First-principles data

orthorhombic Sb2Se3 [Pnma], interstitial Mg by DD-RSH-CAM (remark: the guest may have taken a host atom's site) → distance from the Mg atom to its nearest neighbour, Se (charge 0) 2.49 Å